Calculated properties

P63mc ZnO containing 2.6×10²¹ cm⁻³ of As_Zn substitutional defects (6.25% of Zn sites), periodic array of neutral dopants, at the undoped r2SCAN lattice, site symmetry m, no spin-orbit coupling by LAK on r2SCAN geometries (remark: not checked against measurements; one dopant per cell can't show mixed charge states) → ratio of free-electron concentration to dopant concentration 1
V_Si near the SiO<sub>2</sub>/Si<sub>0.75</sub>Ge<sub>0.25</sub>(001) interface (Si<sub>0.75</sub>Ge<sub>0.25</sub> pseudomorphic to Si), 5.0 Å into the Si0.75Ge0.25 from interface 1, at a site bonded to 1 Ge + 3 Si, Fermi level at the VBM of Si0.75Ge0.25, against Si by r2SCAN meta-GGA (remark: one site in one model; not checked against measurements) → defect formation energy in charge state -2 3.94 eV
gaseous SiCl3(iPr-amd), name: trichloro(N,N'-diisopropylacetamidinato)silane by binary-encounter-Bethe (BEB) theory on Hartree-Fock orbitals with an ωB97M-V threshold (remark: this method missed its lab check) → σ<sub>max</sub> (total electron-impact ionization) 34.7 Å²
P on Si's site with added H near the interface of nitrided SiO2 on the polar faces of 4H-SiC, 3.3 Å into the 4H-SiC from interface 1, the Si face, (0001), of 4H-SiC against nitrided SiO2 by r2SCAN meta-GGA (remark: one site in one model; not checked against measurements) → binding energy with respect to atomic H (positive = exothermic binding), q = +1 → +1 0.89 eV
protolytic ligand substitution of ScCl<sub>3</sub>(g) with CH<sub>3</sub>C(O)OH(g) that produces Sc(CH<sub>3</sub>C(O)O)Cl<sub>2</sub>(g) and releases HCl(g) by ωB97M-V//ωB97X-D3(BJ) (remark: this method missed its lab check on activation energies; the saddle lies below the separated products) → activation enthalpy ΔH‡ at 298 K for the singlet pathway from isolated reactants -80.4 kJ/mol
amorphous In-Ga-Zn-O (In:Ga:Zn = 2:1:3), In atom (neighbours O at 2.06, 2.09, 2.12, 2.19 and 2.44 Å; nearest metal Ga at 3.40 Å; 2.34 Å from the defect) at an O vacancy (charge +2; the missing O was bonded to 2 In and 2 Zn; nearest metals In at 2.3 Å, In at 2.6 Å, Zn at 2.7 Å, Zn at 3.0 Å and Zn at 3.1 Å) by r2SCAN meta-GGA (remark: not checked against measurements; a learned potential made the glass; without the cell's charged background, about 0.2 eV higher per unit of positive charge; with the core hole its sign may differ) → initial-state In 1s core-level shift (CLS) from the mean In binding energy in the defect-free film 0.38 eV, initial-state contribution to the In 1s binding energy shift, referenced to the same atom with no defect present 0.69 eV
hafnon (hafnium(IV) silicate), P<sub>Si</sub>–N<sub>O</sub>, charge -1, spin 1/2, about C1 symmetry, nucleus: O with 1 P at 1.55 Å and 2 Hf at 2.24 Å, 2.24 Å from the atom with the most spin by r2SCAN on HSE06 geometries (remark: this charge is never the stable one) → nuclear quadrupole coupling constant of ¹⁷O -5.08 MHz, local spin population from Voronoi analysis 0.035 electrons
SiO<sub>2</sub> on (110) silicon, interstitial H (charge +1; 7.8 Å into the Si from the interface; nearest its centre are H at 0.0 Å, Si at 1.6 Å and Si at 1.6 Å) in a stack by PBEsol on HSE06 geometries (remark: atoms' shifts narrowly missed their lab check; one small model of the interface) → defect-induced initial-state Si 2p core-level shift for one atom 4.1 Å from the defect center 0.29 eV
(111) face of silicon with all top-layer atoms singly terminated by OH, etch step (*Si)3Si(OH) + HF(g) + H2O(g) → (*Si)3SiF + H2O(g) + H2O(g) (HF replacing OH, with H2O as the proton's relay), 1.15 nm² cell by r2SCAN+rVV10 → Δμ per cell along the outward normal (final minus initial surface, any gaseous product removed) -0.14 e Å
Be atom occupying an Ta site in amorphous Ta<sub>50</sub>C<sub>25</sub>N<sub>25</sub>, mean over sites by r2SCAN meta-GGA (remark: a learned potential made the glass) → Be magnetic moment 0 μ_B, shortest Be–X distance (X = any atom) 1.75 Å
HfB2 (P6/mmm), (10-10) surface, AlB2-type structure, 16.3 Å slab, with a stepped cut in a cell of 4.69 × 4.69 Å at 96°, on one of the slab's two faces, for the outermost B atom by r2SCAN meta-GGA (remark: r2SCAN probably overstates the clean faces' magnetism) → q<sub>Bader</sub> (lower of 2 distinct values) -1.29 e, net Bader charge, the higher of its 2 different values -0.64 e, d<sub>min</sub>(B-B), lower of 2 distinct values 1.586 Å, shortest boron–boron separation, upper of 2 distinct values 1.724 Å
zinc-blende CdS (F-43m), K on Cd's site by DD-RSH-CAM (remark: this method missed its lab check) → maximum stable charge state 2 e, q<sub>min</sub> (lowest stable charge state) -1 e
β-Si<sub>3</sub>N<sub>4</sub>(0001) functionalized with 6.0 NH<sub>2</sub> and 6.0 NH per square nanometer, reaction Ta-N-H* + AlCl3 → Ta-N-AlCl2* + HCl (next cycle's ligand exchange; following N-H* + TaCl5 → N-TaCl4* + HCl and then N-TaCl4* + NH3 → N-TaCl3(NH2)* + HCl and then N-TaCl3(NH2)* + NH3 → N-TaCl2(NH2)2* + HCl and then N-TaCl2(NH2)2* + NH3 → N-TaCl(NH2)3* + HCl and then N-TaCl(NH2)3* + NH3 → N-Ta(NH2)4* + HCl; the grafted Ta is bonded to one NH of the surface), 1.50 nm² cell by RPBE//r2SCAN+rVV10 (remark: r2SCAN+rVV10 missed its lab check on barriers; a higher saddle may lie on the way; a lower path may exist) → activation energy barrier relative to an intermediate state 1.45 eV, E<sub>TS</sub> relative to the separated reactants -0.34 eV, reverse activation energy (largest rise from a minimum to a saddle point) 1.06 eV
amorphous In-Ga-Zn-O (In:Ga:Zn = 3:2:1), O atom (neighbours Zn at 2.09 Å (which has 4 O), In at 2.13 Å (6 O), In at 2.15 Å (5 O), In at 2.23 Å (6 O); 3.03 Å from the defect) at interstitial H (charge -1; as H on metal; nearest metals Zn at 1.7 Å, In at 2.0 Å, Ga at 3.0 Å, In at 3.3 Å and Zn at 3.4 Å) by HSE06 on r2SCAN geometries (remark: such values missed their lab check; a learned potential made the glass; usually not the lowest form at this charge; includes a lasting rearrangement of the glass) → nuclear quadrupole coupling constant C_Q of ¹⁷O 1.60 MHz, asymmetry η<sub>Q</sub> of the quadrupole coupling tensor 0.65
zincite (zinc monoxide), V<sub>Zn</sub>–Si<sub>Zn</sub>, charge 0, C1 symmetry, local vibrational mode: the highest of 5 found about its light atoms, mainly a stretch of O-Si by HSE06 at r2SCAN's lattice (remark: its lab check passed, but had no case like this; further local modes may be missing) → vibrational frequency in the harmonic approximation 950 cm-1
non-crystalline InGaZnO<sub>4</sub> with OH, rearranged, then with 3.4 chlorine per nm² replacing OH, recoil ejection of InCl from the surface, kick along the outward normal to the group InCl as a whole, which has 4 In-O bonds to the surface and whose In lies 1.89 Å below the highest atom, 1.16 nm² cell at 0 K, one trajectory after a recoil of 14.02 eV, the departing fragment being the kicked atoms with any ligands that hung on them, less any that have broken away by r2SCAN molecular dynamics (remark: a learned potential made the glass) → force pulling the departing fragment back at t = 13.3 fs 4.02 eV/Å, force pulling the departing fragment back at t = 25.3 fs 3.62 eV/Å, force pulling the departing fragment back at t = 40.3 fs 3.81 eV/Å, force pulling the departing fragment back at t = 55.3 fs 4.29 eV/Å, force pulling the departing fragment back at t = 73.3 fs 4.12 eV/Å, force pulling the departing fragment back at t = 95.8 fs 2.41 eV/Å
initially bare cubic TaN(100), after replacing 2.6 N per nm² by 2 O each, 0.77 nm² cell by r2SCAN+rVV10 (remark: a rebuilt layer, which a real surface needn't reach; from a provisional projection; r2SCAN+rVV10's magnetism here may be an artefact; the starting surface has a lower form) → mean ICOHP for O-Ta pairs where the added O binds to 2 Ta -7.03 eV, mean oxygen–tantalum bond order (ICOBI) for added oxygen bound to 2 Ta 0.90
amorphous Ga<sub>2</sub>O<sub>3</sub>, H atom (neighbours Ga at 1.58 Å (which has 2 O), Ga at 1.90 Å (4 O); nearest O at 2.23 and 2.49 Å) at an O vacancy with one H 2.3 Å away (charge -1; as H on metal; the missing O was bonded to 3 Ga; the metals nearest to the vacant site are Ga at 1.0 Å, Ga at 1.7 Å, Ga at 3.0 Å, Ga at 3.5 Å and Ga at 3.6 Å) by LAK on r2SCAN geometries (remark: such values missed their lab check, which had only other elements; a learned potential made the glass; metals trap two of the electrons; includes a lasting rearrangement of the glass) → C_Q(²H) 0.095 MHz, asymmetry η<sub>Q</sub> of the quadrupole coupling tensor 0.13
SiHCl3 adsorbed on a free monolayer of h-BN, coverage 0.74 per nm², intact by r2SCAN+rVV10 (remark: not checked against measurements) → E<sub>ads</sub> (negative for stable adsorption) -0.36 eV
BiSbTe<sub>3</sub> (P2/m, no. 10), Ta<sub>Sb</sub>, an ordered alloy by DD-RSH-CAM (remark: an unsure finite-size correction; a charge may not be stable; this method missed its lab check on levels) → E<sub>ZPL</sub> (hole capture, initial charge +1) 0.28 eV, reorganisation energy λ for hole capture by a centre of charge +1 0.09 eV, emission maximum assuming radiative hole capture by a center of charge +1 0.19 eV, luminescence band width at 300 K for capture of a hole by the defect with charge +1 0.16 eV
hydrolysis of the Si–Cl bond in Si(SiH<sub>3</sub>)<sub>3</sub>–Cl (a cluster model of halogen-etched silicon) in aqueous solution, 6 further explicit waters, in pure water, direct path with no adduct by r2SCAN-D4/SMD//B3LYP-D4 (remark: this method missed its lab check; the change with temperature is unreliable) → log10 of the Eyring rate constant per bond (s⁻¹) in pure water at 80 °C 6.5, log10 of the Eyring rate constant per bond (s⁻¹) in pure water at 160 °C 6.1
cubic diamond (carbon), Au<sub>C</sub>, net spin 2 μB at charge +1 and 3 μB at charge 0 by HISS (remark: the spin is unsure; such values missed their lab check) → luminescence band width at 0 K for capture of an electron by the defect with charge +1 0.18 eV, luminescence band width at 0 K for capture of a hole by the defect with charge 0 0.19 eV
amorphous In-Ga-Zn-O (In:Ga:Zn = 3:1:1), In atom (with a share of the trapped electrons; neighbours O at 2.09, 2.14 and 2.15 Å; nearest metal In at 2.89 Å; 2.1 Å from the defect) at an O vacancy holding one H (charge -1; as H on metal; the missing O was bonded to 4 In; nearest metals In at 2.1 Å, In at 2.1 Å, In at 2.5 Å, In at 2.6 Å and In at 2.8 Å) by HSE06 on r2SCAN geometries (remark: such values missed their lab check, which had only other elements; a learned potential made the glass; it may ionize in a larger cell; metals trap two of the electrons, and in HSE06 such forms are almost never as stable as charge +1; the sign means little, as η is near 1) → ¹¹⁵In quadrupolar coupling constant C_Q -334 MHz, asymmetry η<sub>Q</sub> of the quadrupole coupling tensor 0.94
baddeleyite-type hafnium(IV) oxide, Nb<sub>Hf</sub>, charge 0, spin 1/2, about C1 symmetry, nucleus: Hf with 7 O at 2.05 to 2.25 Å, 3.45 Å from the atom with the most spin by PBEsol on HSE06 geometries → local spin population from Voronoi analysis 0.010 electrons
the first transition state in the aqueous cleavage of the Si-F bond of Si(OH)3-F by water, no further explicit waters, etchant at 1 mol/L, associative path; at this point: Si-O forms by ωB97M-V/SMD//B3LYP-D4 → Si(central)–F(leaving) Wiberg index 0.59, IAO atomic charge at the Si centre 1.99 e, IAO charge on the leaving F -0.60 e, Wiberg bond index of the forming Si–O bond 0.11
the reaction cyclo[CCCH2CHCHCHCHCH]* → cyclo[CCCH2CHCCHCHCH]* + H* on Rh(100) by RPBE//rev-vdW-DF2 → activation energy from the adsorbed reactant 0.61 eV
α-cristobalite SiO2(101) with 2.4 OSiMe3 and 2.4 OH per nm², Si atom (bonded to 2 Cl, and to O of the surface) of intact adsorbed SiCl2, coverage 0.61 per nm² by PBEsol ΔSCF on r2SCAN+rVV10 geometries (remark: its lab check passed, but had no case like this; one of several forms of this termination; at best metastable, as a reacted form is lower) → Si 2p3/2 binding energy (referenced to the vacuum level of the adsorbate-free surface, calibrated to one measured line) 106.93 eV, Si 2p3/2 chemical shift referenced to the substrate's own Si 2p3/2 line -0.65 eV
the reaction Ru(dmpd)2* → Ru(dmpd)* + dmpd* on Ru(0001) precovered with 0.6 dmpd per nm², 1.59 nm² cell, dmpd: 2,4-dimethylpentadienyl by harmonic transition-state theory on optB88-vdW//rev-vdW-DF2 (remark: the same calculation in rev-vdW-DF2 missed its lab check on clean surfaces' barriers; the path may rise further; any barrier to entering the layer is left out; only an estimate, as no saddle converged; may be too fast, as any rise to the separated fragments isn't counted) → log10 γ (reaction probability per gas-phase collision with the surface, no blocking by the layer, 300 °C) -1.5
solid Ba(C5Me5)2(thf)2, molecular crystal, space group C2/c, 4 formula units per primitive cell by r2SCAN+rVV10//rev-vdW-DF2 (remark: the same calculation in rev-vdW-DF2 missed its lab check on differences between like compounds) → enthalpy of sublimation at 298 K 192.3 kJ/mol
α-aluminum(III) oxide, Ta<sub>Al</sub>, net spin 3 μB at charge -1 and 2 μB at charge -2 by HISS (remark: from an extrapolated curve; such values missed their lab check) → relaxation energy in charge state -2, from the equilibrium geometry of charge state -1 2.67 eV
wurtzite AlN (P63mc), Ag on Al's site, charge +1, 3 unpaired electrons, no free-carrier scattering, 1e20 defects/cm³, averaged over directions by HSE06 (partly with r2SCAN force constants) + T-matrix and Boltzmann transport (remark: the same calculation in r2SCAN missed its lab check on dopants that give free carriers; the defect's scattering is probably a little low; leaves out scattering by the defect's spin or reorientation; from a small supercell, whose images affect the defect strongly) → lattice thermal conductivity at 300 K with defect scattering from force-constant changes only 171 W m⁻¹ K⁻¹
gas-phase ligand exchange between Hf(N(CH<sub>3</sub>)<sub>2</sub>)4 and Al(CH<sub>3</sub>)<sub>3</sub> yielding Hf(N(CH<sub>3</sub>)<sub>2</sub>)3(CH<sub>3</sub>) and Al(N(CH<sub>3</sub>)<sub>2</sub>)(CH<sub>3</sub>)<sub>2</sub> by collision-limit rate theory on ωB97M-V//ωB97X-D3(BJ) (remark: not checked against measurements; no saddle was found, and the real rate may be far lower; one step's saddle wasn't found in DFT; the pair may be trapped as a complex) → log10 rate constant (upper bound, cm3 molecule-1 s-1, 100 °C, high-P limit) -10.3, log10 rate constant (upper bound, cm3 molecule-1 s-1, 200 °C, high-P limit) -10.1, log10 rate constant (upper bound, cm3 molecule-1 s-1, 300 °C, high-P limit) -9.9, log10 rate constant (upper bound, cm3 molecule-1 s-1, 400 °C, high-P limit) -9.8